First-principles data

Task: estimate the GGA-PBE result for substitutional As on the Si site in Pt3PdSi2 (C222, #21) (25% As substitution).
Answer: DOS within ~0.4 eV of EF 0.313 states/eV per atom